Relaxed structures from a DFT study of Br on Se's site in MgZn3Se4 (P-43m)

They can include metastable forms and reference structures, such as a clean host or a free molecule. Learned potentials proposed many of the starting structures, and made any amorphous part.

A periodic cell (BrMg6Se23Zn18, charge +1), relaxed in r2SCAN:
48
Lattice="-5.7376 -5.7376 5.7376 -5.7376 5.7376 5.7376 -5.7376 0 -11.4751" pbc="T T T"
Se -7.199 -1.464 -10.008
Se -7.231 1.437 -7.198
Zn -8.454 -2.722 -5.919
Mg -5.725 0.018 -5.711
Zn -8.631 2.857 -5.742
Br -10.001 -4.256 -4.266
Se -7.204 -1.476 -4.263
Se -10.007 1.466 -4.275
Zn -8.605 0.014 -2.88
Zn -2.86 -0.021 -2.865
Zn -11.469 2.86 -2.894
Zn -5.725 2.854 -2.859
Zn -11.648 -2.719 -2.719
Se -7.208 -4.255 -1.476
Se -15.741 -1.461 -1.468
Se -9.991 -1.473 -1.472
Se -4.276 -1.468 -1.47
Se -12.927 1.438 -1.499
Se -7.21 1.468 -1.477
Se -10.032 4.249 -1.446
Zn -8.613 -2.884 0.025
Mg -11.444 0.016 0.008
Mg -5.744 0.002 -0.009
Zn -8.591 2.855 0.014
Se -12.918 -1.492 1.433
Se -9.996 -4.275 1.487
Se -7.207 -1.47 1.457
Se -9.986 1.462 1.473
Se -4.283 1.476 1.463
Se -7.199 4.277 1.458
Zn -5.753 -2.887 2.842
Zn -2.892 0 2.828
Zn -8.594 -0.016 2.874
Zn -11.445 2.852 2.858
Zn -5.747 2.872 2.864
Zn -14.177 -0.187 3.026
Se -4.299 -1.455 4.244
Se -7.208 -4.261 4.267
Se -10.014 -1.462 4.266
Se -7.206 1.474 4.261
Zn -8.637 -2.883 5.722
Mg -11.467 0.01 5.738
Mg -5.742 0.023 5.729
Zn -8.602 2.873 5.72
Mg -5.773 5.716 5.699
Se -7.226 -1.456 7.172
Se -10.001 1.485 7.193
Zn -8.635 0 8.577

A periodic cell (BrMg6Se23Zn18, charge -1), relaxed in r2SCAN:
48
Lattice="-5.7376 -5.7376 5.7376 -5.7376 5.7376 5.7376 -5.7376 0 -11.4751" pbc="T T T"
Zn -8.642 -0.044 -8.544
Se -7.36 1.466 -7.095
Zn -8.358 -2.682 -5.866
Mg -5.712 0.082 -5.807
Mg -11.512 0.015 -5.656
Zn -8.693 2.932 -5.702
Mg -11.649 -5.456 -5.477
Br -9.44 -4.39 -4.336
Se -7.101 -1.394 -4.258
Se -9.985 1.461 -4.23
Zn -12.393 -3.685 -3.729
Zn -2.866 -0.041 -2.959
Zn -11.458 2.844 -2.897
Zn -8.62 -0.049 -2.796
Se -10.023 -1.58 -1.602
Se -4.237 -1.466 -1.478
Se -12.868 1.471 -1.46
Se -7.162 1.464 -1.489
Se -9.967 4.282 -1.494
Se -7.092 -4.251 -1.423
Se -15.874 -1.311 -1.303
Zn -8.607 -2.773 -0.082
Mg -11.355 -0.085 -0.09
Mg -5.688 0.03 0.001
Zn -8.578 2.84 -0.022
Se -9.938 -4.262 1.396
Se -12.816 -1.54 1.436
Se -7.199 -1.42 1.435
Se -9.986 1.449 1.438
Se -7.171 4.239 1.433
Se -4.286 1.497 1.528
Zn -11.419 2.865 2.841
Zn -11.383 -2.926 2.85
Zn -5.807 -2.844 2.853
Zn -8.597 -0.005 2.869
Zn -5.706 2.942 2.945
Zn -14.008 -0.186 3.024
Se -7.263 -4.287 4.145
Se -9.964 -1.503 4.264
Se -4.338 -1.509 4.338
Se -7.185 1.468 4.259
Zn -8.586 2.832 5.738
Zn -8.504 -2.907 5.784
Mg -11.391 -0.025 5.759
Se -10.051 1.531 7.233
Se -7.359 -1.284 7.259
Se -7.254 4.198 7.251
Zn -8.716 0.086 8.703

A periodic cell (BrMg6Se23Zn18, atomic moments summing to 0.5 μB), relaxed in r2SCAN:
48
Lattice="-5.7376 -5.7376 5.7376 -5.7376 5.7376 5.7376 -5.7376 0 -11.4751" pbc="T T T"
Se -7.217 -1.444 -9.984
Se -7.324 1.425 -7.118
Zn -8.344 -2.692 -5.958
Mg -5.707 0.044 -5.747
Zn -8.679 2.902 -5.733
Mg -11.524 -5.514 -5.529
Br -9.455 -4.44 -4.4
Se -7.148 -1.447 -4.267
Se -10.006 1.455 -4.267
Zn -11.821 -3.159 -3.183
Zn -8.661 -0.066 -2.853
Zn -2.832 -0.027 -2.86
Zn -5.701 2.775 -2.872
Zn -11.436 2.887 -2.931
Se -10.098 -1.642 -1.648
Se -4.264 -1.474 -1.476
Se -7.222 1.425 -1.483
Se -12.849 1.459 -1.535
Se -9.983 4.273 -1.477
Se -7.149 -4.262 -1.438
Se -15.838 -1.361 -1.363
Zn -8.662 -2.837 -0.063
Mg -11.397 -0.087 -0.096
Mg -5.728 0.005 0.01
Zn -8.585 2.849 -0.003
Se -12.835 -1.568 1.421
Se -7.241 -1.46 1.435
Se -10.004 1.434 1.422
Se -9.944 -4.293 1.461
Se -4.287 1.489 1.498
Se -7.189 4.26 1.46
Zn -11.434 2.833 2.841
Zn -5.801 -2.852 2.853
Zn -8.613 -0.006 2.864
Zn -2.914 -0.013 2.893
Zn -5.721 2.917 2.915
Zn -14.016 -0.25 3.042
Se -10.036 -1.475 4.244
Se -7.227 -4.244 4.281
Se -4.321 -1.486 4.298
Se -7.209 1.475 4.256
Zn -8.645 -2.844 5.739
Zn -8.585 2.878 5.732
Mg -11.429 0.002 5.773
Mg -5.781 0.014 5.77
Se -7.361 -1.354 7.191
Se -10.029 1.534 7.222
Zn -8.7 0.054 8.657

A periodic cell (BrMg12Se47Zn36, charge +1), relaxed in r2SCAN:
96
Lattice="5.7376 11.4751 5.7376 5.7376 5.7376 -11.4751 -5.7376 11.4751 -5.7376" pbc="T T T"
Se 1.447 15.725 -12.921
Zn 2.879 14.326 -11.454
Mg 0.002 17.213 -11.444
Zn 2.857 20.071 -11.445
Se 4.249 10.027 -10.029
Se 1.462 12.936 -10.012
Se -1.477 15.734 -10.005
Se 4.271 15.746 -10.008
Se 1.468 18.678 -9.994
Se 4.264 21.478 -10.01
Zn 2.854 11.493 -8.594
Zn 0.02 14.354 -8.621
Zn 5.739 14.354 -8.599
Zn 2.874 17.203 -8.602
Zn 5.728 20.076 -8.607
Zn 2.863 22.942 -8.608
Zn 5.732 25.796 -8.616
Zn 5.553 8.769 -8.441
Se 4.252 7.182 -7.185
Se 1.47 9.996 -7.215
Se 7.219 10.006 -7.208
Se -1.447 12.919 -7.225
Se 4.279 12.94 -7.209
Se 1.468 15.741 -7.199
Se 7.208 15.75 -7.201
Se 4.266 18.677 -7.209
Se 1.467 21.476 -7.209
Se 7.201 21.48 -7.21
Se 4.27 24.415 -7.212
Zn -2.706 14.505 -5.926
Zn 2.854 8.616 -5.718
Mg 0.031 11.476 -5.736
Mg 5.742 11.489 -5.722
Zn 2.878 14.339 -5.742
Zn 8.6 14.345 -5.741
Mg 0.016 17.226 -5.734
Mg 5.729 17.209 -5.738
Zn 2.869 20.077 -5.745
Zn 8.58 20.074 -5.745
Mg 5.73 22.943 -5.742
Se 1.463 7.198 -4.276
Se -1.445 9.987 -4.291
Se 4.276 10.003 -4.27
Br -4.263 12.949 -4.263
Se 1.482 12.94 -4.27
Se 7.213 12.951 -4.264
Se -1.471 15.742 -4.259
Se 4.266 15.738 -4.27
Se 10.012 15.746 -4.262
Se 1.473 18.688 -4.262
Se 7.201 18.678 -4.269
Se 4.266 21.477 -4.27
Zn 2.881 5.756 -2.884
Zn 0.022 8.589 -2.858
Zn 5.733 8.602 -2.859
Zn 2.873 11.466 -2.864
Zn 0.029 14.333 -2.881
Zn 5.731 14.34 -2.869
Zn 2.867 17.204 -2.875
Zn 8.586 17.2 -2.878
Zn -0.002 20.082 -2.875
Zn 5.728 20.072 -2.873
Zn 2.86 22.937 -2.89
Zn -2.692 11.285 -2.692
Se 1.445 4.29 -1.49
Se -1.475 7.207 -1.475
Se 4.266 7.203 -1.459
Se 1.468 10.008 -1.467
Se 4.266 12.94 -1.471
Se -1.463 12.953 -1.463
Se 1.465 15.74 -1.475
Se 7.206 15.74 -1.471
Se -1.466 18.683 -1.467
Se 4.263 18.678 -1.468
Se 1.475 21.484 -1.463
Mg 0.004 5.767 0.005
Zn 2.876 8.616 0.001
Mg 0.022 11.474 0.022
Mg 5.737 11.472 -0.008
Zn 2.867 14.339 -0.01
Zn 8.602 14.335 -0.01
Mg -0.003 17.205 -0.003
Mg 5.733 17.206 -0.008
Zn 2.859 20.059 -0.006
Se 1.469 7.221 1.468
Se 4.274 10.012 1.47
Se 7.206 12.941 1.464
Se 1.478 12.951 1.478
Se 4.265 15.743 1.463
Se 1.467 18.673 1.466
Zn 5.729 14.336 2.842
Zn 2.861 5.768 2.859
Zn 2.868 11.468 2.869
Zn 2.865 17.2 2.866
Se 4.272 12.956 4.272
Mg 5.697 11.438 5.697

A periodic cell (BrMg6Se23Zn18, charge +1), relaxed in HSE06:
48
Lattice="-5.7376 -5.7376 5.7376 -5.7376 5.7376 5.7376 -5.7376 0 -11.4751" pbc="T T T"
Se -7.199 -1.464 -10.008
Se -7.231 1.437 -7.198
Zn -8.454 -2.722 -5.919
Mg -5.725 0.018 -5.711
Zn -8.631 2.857 -5.742
Br -10.001 -4.256 -4.266
Se -7.204 -1.476 -4.263
Se -10.007 1.466 -4.275
Zn -8.605 0.014 -2.88
Zn -2.86 -0.021 -2.865
Zn -11.469 2.86 -2.894
Zn -5.725 2.854 -2.859
Zn -11.648 -2.719 -2.719
Se -7.208 -4.255 -1.476
Se -15.741 -1.461 -1.468
Se -9.991 -1.473 -1.472
Se -4.276 -1.468 -1.47
Se -12.927 1.438 -1.499
Se -7.21 1.468 -1.477
Se -10.032 4.249 -1.446
Zn -8.613 -2.884 0.025
Mg -11.444 0.016 0.008
Mg -5.744 0.002 -0.009
Zn -8.591 2.855 0.014
Se -12.918 -1.492 1.433
Se -9.996 -4.275 1.487
Se -7.207 -1.47 1.457
Se -9.986 1.462 1.473
Se -4.283 1.476 1.463
Se -7.199 4.277 1.458
Zn -5.753 -2.887 2.842
Zn -2.892 0 2.828
Zn -8.594 -0.016 2.874
Zn -11.445 2.852 2.858
Zn -5.747 2.872 2.864
Zn -14.177 -0.187 3.026
Se -4.299 -1.455 4.244
Se -7.208 -4.261 4.267
Se -10.014 -1.462 4.266
Se -7.206 1.474 4.261
Zn -8.637 -2.883 5.722
Mg -11.467 0.01 5.738
Mg -5.742 0.023 5.729
Zn -8.602 2.873 5.72
Mg -5.773 5.716 5.699
Se -7.226 -1.456 7.172
Se -10.001 1.485 7.193
Zn -8.635 0 8.577

A periodic cell (BrMg6Se23Zn18, net moment 1 μB), relaxed in HSE06:
48
Lattice="-5.7376 -5.7376 5.7376 -5.7376 5.7376 5.7376 -5.7376 0 -11.4751" pbc="T T T"
Se -7.235 1.43 -7.202
Zn -8.506 -2.768 -5.896
Mg -5.729 -0.002 -5.732
Zn -8.616 2.846 -5.745
Br -10.036 -4.258 -4.284
Se -7.202 -1.472 -4.273
Se -10.009 1.45 -4.29
Zn -8.604 0.004 -2.884
Zn -2.858 -0.027 -2.886
Zn -11.458 2.845 -2.892
Zn -5.711 2.829 -2.893
Zn -11.632 -2.75 -2.773
Se -7.196 -4.263 -1.468
Se -10.001 -1.462 -1.474
Se -4.266 -1.46 -1.466
Se -12.918 1.432 -1.509
Se -7.207 1.466 -1.483
Se -10.028 4.215 -1.432
Zn -8.608 -2.877 -0.002
Mg -11.452 0.007 0.004
Mg -5.751 0 -0.02
Zn -8.608 2.834 0.022
Se -12.895 -1.524 1.425
Se -4.29 1.484 1.425
Se -7.191 4.268 1.449
Se -9.98 -4.299 1.451
Se -7.212 -1.46 1.453
Se -10.004 1.448 1.492
Zn -5.755 -2.864 2.846
Zn -2.892 0.015 2.807
Zn -8.602 -0.015 2.878
Zn -11.459 2.865 2.867
Zn -5.742 2.865 2.855
Zn -14.242 -0.161 2.953
Se -4.288 -1.436 4.218
Se -7.207 -4.276 4.252
Se -10.028 -1.466 4.257
Se -7.198 1.466 4.268
Se -4.269 4.264 4.261
Zn -8.628 -2.871 5.698
Mg -11.469 0.013 5.733
Mg -5.736 0 5.727
Zn -8.599 2.871 5.724
Mg -5.77 5.705 5.689
Se -7.254 -1.439 7.164
Se -10.021 1.492 7.19
Se -7.195 4.265 7.196
Zn -8.643 0.013 8.577

A periodic cell (BrMg6Se23Zn18, charge -1), relaxed in HSE06:
48
Lattice="-5.7376 -5.7376 5.7376 -5.7376 5.7376 5.7376 -5.7376 0 -11.4751" pbc="T T T"
Zn -8.645 -0.046 -8.543
Se -10.083 -1.506 -7.125
Se -7.358 1.461 -7.091
Zn -8.357 -2.695 -5.87
Mg -5.713 0.082 -5.808
Mg -11.512 0.021 -5.657
Zn -8.698 2.935 -5.708
Mg -11.655 -5.449 -5.475
Br -9.434 -4.396 -4.335
Se -7.102 -1.389 -4.263
Se -9.98 1.449 -4.237
Zn -12.377 -3.667 -3.711
Zn -2.866 -0.033 -2.958
Zn -11.451 2.844 -2.907
Zn -8.623 -0.053 -2.791
Se -10.049 -1.591 -1.617
Se -4.24 -1.461 -1.475
Se -12.851 1.457 -1.465
Se -7.154 1.465 -1.489
Se -9.975 4.284 -1.487
Se -7.099 -4.252 -1.409
Se -15.894 -1.309 -1.294
Zn -8.616 -2.761 -0.081
Mg -11.348 -0.091 -0.091
Mg -5.686 0.036 0.004
Zn -8.573 2.845 -0.023
Se -9.944 -4.267 1.383
Se -12.814 -1.54 1.427
Se -7.186 -1.417 1.435
Se -9.99 1.452 1.433
Se -7.166 4.242 1.438
Se -4.273 1.493 1.521
Zn -11.377 -2.924 2.845
Zn -11.425 2.864 2.844
Zn -5.799 -2.853 2.853
Zn -8.596 -0.001 2.867
Zn -5.698 2.934 2.944
Zn -14.011 -0.189 3.027
Se -7.257 -4.289 4.154
Se -9.973 -1.49 4.266
Se -7.184 1.468 4.263
Zn -8.592 2.83 5.74
Zn -8.506 -2.897 5.778
Mg -11.395 -0.027 5.762
Se -10.053 1.514 7.227
Se -7.25 4.207 7.244
Se -7.353 -1.276 7.255
Zn -8.723 0.079 8.714

A periodic cell (BrMg6Se23Zn18, net moment 1 μB), relaxed in HSE06:
48
Lattice="-5.7376 -5.7376 5.7376 -5.7376 5.7376 5.7376 -5.7376 0 -11.4751" pbc="T T T"
Se -7.213 -1.44 -9.982
Se -7.314 1.422 -7.115
Zn -8.344 -2.688 -5.953
Mg -5.699 0.047 -5.747
Zn -8.679 2.905 -5.734
Mg -11.535 -5.503 -5.522
Br -9.455 -4.446 -4.415
Se -7.138 -1.433 -4.272
Se -10.001 1.446 -4.268
Zn -11.823 -3.162 -3.189
Zn -2.832 -0.028 -2.863
Zn -5.695 2.771 -2.877
Zn -11.437 2.877 -2.929
Zn -8.663 -0.075 -2.848
Se -10.116 -1.643 -1.646
Se -4.268 -1.464 -1.468
Se -12.853 1.449 -1.53
Se -7.22 1.421 -1.484
Se -9.985 4.273 -1.474
Se -7.131 -4.263 -1.433
Se -15.854 -1.35 -1.345
Zn -8.66 -2.836 -0.076
Mg -11.397 -0.089 -0.099
Mg -5.732 0.006 0.008
Zn -8.588 2.842 0.001
Se -12.83 -1.563 1.418
Se -7.239 -1.459 1.428
Se -10.013 1.426 1.421
Se -9.938 -4.294 1.451
Se -4.291 1.485 1.488
Se -7.182 4.257 1.458
Zn -11.43 2.843 2.839
Zn -5.806 -2.858 2.854
Zn -8.615 -0.008 2.864
Zn -2.918 -0.008 2.894
Zn -5.716 2.913 2.92
Zn -14.019 -0.237 3.039
Se -10.045 -1.472 4.247
Se -7.23 -4.251 4.284
Se -4.328 -1.484 4.299
Se -7.209 1.472 4.26
Zn -8.641 -2.843 5.738
Zn -8.586 2.883 5.734
Mg -11.425 0.002 5.78
Mg -5.777 0.017 5.768
Se -7.349 -1.348 7.187
Se -10.028 1.534 7.222
Zn -8.707 0.048 8.661

A periodic cell (BrMg6Se23Zn18, charge +1), relaxed in DD-RSH-CAM:
48
Lattice="-5.7376 -5.7376 5.7376 -5.7376 5.7376 5.7376 -5.7376 0 -11.4751" pbc="T T T"
Se -7.192 -1.456 -10.014
Se -7.221 1.428 -7.187
Zn -8.454 -2.72 -5.919
Mg -5.725 0.013 -5.712
Zn -8.631 2.859 -5.743
Br -10.011 -4.265 -4.276
Se -7.197 -1.468 -4.269
Se -10.018 1.457 -4.285
Zn -8.605 0.018 -2.879
Zn -2.86 -0.018 -2.865
Zn -11.469 2.862 -2.894
Zn -5.725 2.856 -2.859
Zn -11.648 -2.717 -2.719
Se -7.198 -4.264 -1.465
Se -15.748 -1.453 -1.462
Se -9.997 -1.465 -1.466
Se -4.283 -1.46 -1.464
Se -12.917 1.429 -1.489
Se -7.2 1.458 -1.467
Se -10.039 4.257 -1.44
Zn -8.613 -2.882 0.025
Mg -11.444 0.011 0.007
Mg -5.744 -0.003 -0.009
Zn -8.591 2.857 0.014
Se -12.911 -1.484 1.427
Se -10.006 -4.284 1.476
Se -7.201 -1.462 1.451
Se -9.996 1.453 1.463
Se -4.294 1.467 1.453
Se -7.192 4.285 1.452
Zn -5.753 -2.885 2.842
Zn -2.892 0.003 2.828
Zn -8.595 -0.012 2.874
Zn -11.444 2.854 2.858
Zn -5.747 2.874 2.864
Zn -14.177 -0.184 3.027
Se -4.305 -1.447 4.25
Se -7.198 -4.27 4.277
Se -10.021 -1.455 4.273
Se -7.196 1.465 4.271
Zn -8.637 -2.881 5.722
Mg -11.467 0.005 5.738
Mg -5.742 0.018 5.729
Zn -8.602 2.875 5.72
Mg -5.773 5.711 5.698
Se -7.22 -1.449 7.166
Se -10.011 1.476 7.183
Zn -8.635 0.004 8.577

A periodic cell (BrMg6Se23Zn18, net moment 1 μB), relaxed in DD-RSH-CAM:
48
Lattice="-5.7376 -5.7376 5.7376 -5.7376 5.7376 5.7376 -5.7376 0 -11.4751" pbc="T T T"
Se -7.207 -1.438 -9.987
Se -7.299 1.42 -7.108
Zn -8.349 -2.692 -5.947
Mg -5.697 0.047 -5.743
Zn -8.679 2.908 -5.737
Mg -11.537 -5.497 -5.515
Br -9.458 -4.443 -4.41
Se -7.132 -1.427 -4.273
Se -10.002 1.439 -4.276
Zn -11.817 -3.172 -3.198
Zn -2.831 -0.028 -2.863
Zn -5.695 2.77 -2.878
Zn -11.437 2.873 -2.929
Zn -8.667 -0.078 -2.847
Se -10.136 -1.65 -1.655
Se -4.275 -1.459 -1.461
Se -12.847 1.441 -1.52
Se -7.219 1.414 -1.481
Se -9.994 4.283 -1.472
Se -7.127 -4.264 -1.426
Se -15.866 -1.336 -1.332
Zn -8.665 -2.833 -0.081
Mg -11.396 -0.095 -0.104
Mg -5.733 0.007 0.008
Zn -8.591 2.843 -0.001
Se -9.94 -4.299 1.444
Se -12.824 -1.556 1.409
Se -7.237 -1.454 1.418
Se -10.02 1.416 1.411
Se -7.176 4.261 1.449
Se -4.297 1.479 1.482
Zn -11.429 2.842 2.839
Zn -5.807 -2.856 2.852
Zn -8.616 -0.007 2.864
Zn -2.914 -0.003 2.894
Zn -5.714 2.916 2.922
Zn -14.022 -0.23 3.035
Se -7.223 -4.257 4.287
Se -10.051 -1.469 4.256
Se -4.335 -1.48 4.306
Se -7.201 1.465 4.263
Zn -8.633 -2.845 5.742
Zn -8.584 2.88 5.734
Mg -11.426 0.004 5.779
Mg -5.776 0.019 5.768
Se -7.336 -1.34 7.188
Se -10.034 1.527 7.217
Zn -8.707 0.05 8.666

A periodic cell (BrMg6Se23Zn18, charge -1), relaxed in DD-RSH-CAM:
48
Lattice="-5.7376 -5.7376 5.7376 -5.7376 5.7376 5.7376 -5.7376 0 -11.4751" pbc="T T T"
Zn -8.639 -0.041 -8.544
Se -10.088 -1.5 -7.119
Se -7.346 1.457 -7.076
Zn -8.364 -2.698 -5.861
Mg -5.709 0.081 -5.804
Mg -11.51 0.024 -5.657
Zn -8.698 2.941 -5.709
Mg -11.662 -5.448 -5.476
Br -9.446 -4.396 -4.332
Se -7.095 -1.382 -4.266
Se -9.979 1.442 -4.244
Zn -12.352 -3.646 -3.685
Zn -2.869 -0.038 -2.965
Zn -11.449 2.838 -2.907
Zn -8.629 -0.059 -2.791
Se -10.079 -1.605 -1.632
Se -4.246 -1.456 -1.466
Se -12.845 1.451 -1.451
Se -7.152 1.457 -1.487
Se -9.984 4.292 -1.486
Se -7.095 -4.255 -1.402
Se -15.904 -1.297 -1.283
Zn -8.623 -2.759 -0.09
Mg -11.347 -0.098 -0.096
Mg -5.685 0.04 0.004
Zn -8.578 2.843 -0.025
Se -9.946 -4.27 1.375
Se -12.807 -1.532 1.42
Se -7.184 -1.411 1.424
Se -9.998 1.443 1.425
Se -7.159 4.242 1.427
Se -4.274 1.491 1.516
Zn -11.376 -2.925 2.845
Zn -11.425 2.864 2.845
Zn -5.8 -2.85 2.85
Zn -8.598 -0.001 2.868
Zn -5.696 2.937 2.946
Zn -14.016 -0.182 3.023
Se -7.255 -4.298 4.146
Se -9.975 -1.49 4.277
Se -7.175 1.46 4.264
Zn -8.592 2.823 5.739
Zn -8.494 -2.899 5.779
Mg -11.395 -0.027 5.762
Se -10.059 1.507 7.222
Se -7.245 4.204 7.239
Se -7.342 -1.263 7.254
Zn -8.722 0.084 8.721

A periodic cell (BrMg6Se23Zn18, net moment 1 μB), relaxed in DD-RSH-CAM:
48
Lattice="-5.7376 -5.7376 5.7376 -5.7376 5.7376 5.7376 -5.7376 0 -11.4751" pbc="T T T"
Se -7.225 1.433 -7.193
Zn -8.519 -2.778 -5.883
Mg -5.726 0.001 -5.733
Zn -8.618 2.85 -5.74
Br -10.042 -4.268 -4.289
Se -7.193 -1.465 -4.285
Se -10.017 1.439 -4.298
Se -12.927 4.272 -4.283
Zn -8.607 0 -2.887
Zn -2.859 -0.028 -2.885
Zn -11.453 2.849 -2.894
Zn -5.71 2.828 -2.893
Zn -11.619 -2.758 -2.787
Se -7.194 -4.277 -1.465
Se -10.013 -1.455 -1.465
Se -4.277 -1.458 -1.461
Se -12.91 1.434 -1.5
Se -7.205 1.458 -1.48
Se -10.03 4.226 -1.425
Zn -8.609 -2.877 -0.006
Mg -11.453 0.012 0.008
Mg -5.752 0.001 -0.021
Zn -8.608 2.833 0.022
Se -9.983 -4.305 1.445
Se -12.887 -1.515 1.422
Se -7.205 -1.458 1.444
Se -4.296 1.479 1.415
Se -7.184 4.272 1.442
Se -10.009 1.442 1.489
Zn -2.89 0.024 2.807
Zn -5.754 -2.865 2.851
Zn -14.254 -0.152 2.939
Zn -8.601 -0.016 2.878
Zn -11.464 2.863 2.865
Zn -5.74 2.864 2.856
Se -4.287 -1.43 4.223
Se -7.201 -4.287 4.26
Se -10.035 -1.461 4.264
Se -7.191 1.457 4.274
Se -4.273 4.271 4.265
Zn -8.625 -2.872 5.7
Mg -11.469 0.012 5.733
Mg -5.735 -0.008 5.728
Zn -8.599 2.87 5.724
Mg -5.764 5.705 5.695
Se -7.25 -1.431 7.165
Se -10.03 1.489 7.183
Zn -8.645 0.022 8.579
